Computed values

Crystal	Space group	Theory	Result
Ni7Pt3	C2/m	r2SCAN	elastic modulus c11 350 GPa; elastic modulus c12 178 GPa; elastic modulus c13 130 GPa; elastic modulus c22 313 GPa; elastic modulus c23 180 GPa; elastic modulus c33 376 GPa
Lu4Zr3O12	P1	r2SCAN	elastic modulus c11 299 GPa; elastic modulus c12 146 GPa; elastic modulus c13 144 GPa; elastic modulus c22 280 GPa; elastic modulus c23 127 GPa; elastic modulus c33 262 GPa
CrO24P6Sn2V3	P1	r²SCAN+U	elastic modulus c24 -3.8 GPa; elastic modulus c25 -1.2 GPa; elastic modulus c26 2.5 GPa; elastic modulus c34 -0.9 GPa; elastic modulus c35 1.3 GPa; elastic modulus c36 0.7 GPa
As2SrZr	R-3m	r²SCAN+rVV10	elastic modulus c11 136 GPa; elastic modulus c12 35.9 GPa; elastic modulus c13 49.7 GPa; elastic modulus c33 132 GPa; elastic modulus c44 63.9 GPa; elastic modulus c14 22.9 GPa
La2Sn2Zn	C2/m	r2SCAN	elastic modulus c11 100 GPa; elastic modulus c12 23.8 GPa; elastic modulus c13 31.5 GPa; elastic modulus c22 107 GPa; elastic modulus c23 45.5 GPa; elastic modulus c33 99.1 GPa
B2H10LiN2Na	P-1	r²SCAN+rVV10	elastic modulus c44 12.9 GPa; elastic modulus c55 12.6 GPa; elastic modulus c66 2.6 GPa; elastic modulus c14 -2.4 GPa; elastic modulus c15 -0.3 GPa; elastic modulus c16 3.3 GPa
Cu2CdGeTe2S2	C2	r2SCAN	elastic modulus c44 34.6 GPa; elastic modulus c55 23.0 GPa; elastic modulus c66 37.0 GPa; elastic modulus c15 -10.5 GPa; elastic modulus c25 1.6 GPa; elastic modulus c35 7.8 GPa
Ni2Sr13	P-1	r2SCAN	elastic modulus c45 -0.9 GPa; elastic modulus c46 1.6 GPa; elastic modulus c56 1.1 GPa
BrN3Pr6S4	Pnma	r2SCAN	elastic modulus c44 37.5 GPa; elastic modulus c55 34.0 GPa; elastic modulus c66 47.4 GPa
GdRu4Sn6	I-42m	r2SCAN	elastic modulus c11 216 GPa; elastic modulus c12 79.3 GPa; elastic modulus c13 88.4 GPa; elastic modulus c33 226 GPa; elastic modulus c44 65.2 GPa; elastic modulus c66 51.6 GPa
Ga5IrSc6	Cmmm	r2SCAN	elastic modulus c44 68.9 GPa; elastic modulus c55 68.0 GPa; elastic modulus c66 16.0 GPa
MoNb2W8	C2/m	r2SCAN	elastic modulus c44 119 GPa; elastic modulus c55 128 GPa; elastic modulus c66 120 GPa; elastic modulus c15 -10.0 GPa; elastic modulus c25 -0.8 GPa; elastic modulus c35 12.0 GPa
Bi2Pd3Sr2	C2/m	r²SCAN+rVV10	elastic modulus c11 93.5 GPa; elastic modulus c12 63.0 GPa; elastic modulus c13 37.5 GPa; elastic modulus c22 96.5 GPa; elastic modulus c23 48.0 GPa; elastic modulus c33 116 GPa
Ca2Nb2O7	P-1	r2SCAN	elastic modulus c11 151 GPa; elastic modulus c12 68.3 GPa; elastic modulus c13 62.7 GPa; elastic modulus c22 121 GPa; elastic modulus c23 44.8 GPa; elastic modulus c33 162 GPa
Ba2AgTe4	P-4m2	r²SCAN+rVV10	elastic modulus c11 69.0 GPa; elastic modulus c12 36.0 GPa; elastic modulus c13 31.7 GPa; elastic modulus c33 41.5 GPa; elastic modulus c44 21.0 GPa; elastic modulus c66 30.5 GPa
Ba2S2Se2Ti	I4/mmm	r²SCAN+rVV10	elastic modulus c11 113 GPa; elastic modulus c12 45.8 GPa; elastic modulus c13 28.4 GPa; elastic modulus c33 105 GPa; elastic modulus c44 20.5 GPa; elastic modulus c66 43.0 GPa
Ta4Au	Fmmm	r2SCAN	elastic modulus c11 248 GPa; elastic modulus c12 168 GPa; elastic modulus c13 181 GPa; elastic modulus c22 243 GPa; elastic modulus c23 158 GPa; elastic modulus c33 301 GPa
BaMn2P2	I4/mmm	r2SCAN	elastic modulus c11 126 GPa; elastic modulus c12 14.1 GPa; elastic modulus c13 30.8 GPa; elastic modulus c33 91.3 GPa; elastic modulus c44 28.3 GPa; elastic modulus c66 41.1 GPa
InLaPt2	P6_3/mmc	r2SCAN	elastic modulus c11 172 GPa; elastic modulus c12 107 GPa; elastic modulus c13 72.8 GPa; elastic modulus c33 129 GPa; elastic modulus c44 37.5 GPa
AgMnAsS3	P4322	r2SCAN	elastic modulus c11 74.9 GPa; elastic modulus c12 44.2 GPa; elastic modulus c13 29.9 GPa; elastic modulus c33 81.0 GPa; elastic modulus c44 12.2 GPa; elastic modulus c66 24.9 GPa
Bi5Al3Br12	R-3c	r²SCAN+rVV10	elastic modulus c11 28.2 GPa; elastic modulus c12 15.5 GPa; elastic modulus c13 13.5 GPa; elastic modulus c33 30.2 GPa; elastic modulus c44 3.9 GPa; elastic modulus c14 1.3 GPa
AlCu8Ga2	C2/m	r2SCAN	elastic modulus c46 -3.7 GPa
BFe	Cmcm	r2SCAN	elastic modulus c44 184 GPa; elastic modulus c55 209 GPa; elastic modulus c66 197 GPa
Ce2Ni3Si5	Ibam	r2SCAN	elastic modulus c11 225 GPa; elastic modulus c12 89.4 GPa; elastic modulus c13 89.9 GPa; elastic modulus c22 214 GPa; elastic modulus c23 73.7 GPa; elastic modulus c33 206 GPa
Pd4Pt3Zn2	C2/m	r2SCAN	elastic modulus c46 0.1 GPa
Ag2MnF5	C2/c	r²SCAN+U	elastic modulus c46 -5.1 GPa
Ge2LaMgPt	I-4m2	r2SCAN	elastic modulus c11 168 GPa; elastic modulus c12 60.1 GPa; elastic modulus c13 68.9 GPa; elastic modulus c33 169 GPa; elastic modulus c44 66.6 GPa; elastic modulus c66 52.2 GPa
BaP2Si	C2/c	r²SCAN+rVV10	elastic modulus c11 90.9 GPa; elastic modulus c12 40.5 GPa; elastic modulus c13 42.1 GPa; elastic modulus c22 90.7 GPa; elastic modulus c23 42.0 GPa; elastic modulus c33 116 GPa
FeLa2MnO6	P-1	r²SCAN+U	elastic modulus c24 -1.0 GPa; elastic modulus c25 -2.6 GPa; elastic modulus c26 -15.8 GPa; elastic modulus c34 -6.1 GPa; elastic modulus c35 -2.1 GPa; elastic modulus c36 -12.0 GPa
Mn2N	C2/m	r2SCAN	elastic modulus c46 -4.4 GPa
RhTaZr2	P4/mmm	r2SCAN	elastic modulus c11 208 GPa; elastic modulus c12 156 GPa; elastic modulus c13 121 GPa; elastic modulus c33 202 GPa; elastic modulus c44 71.3 GPa; elastic modulus c66 65.3 GPa
MgMoRu2	Fm-3m	r2SCAN	elastic modulus c11 388 GPa; elastic modulus c12 150 GPa; elastic modulus c44 104 GPa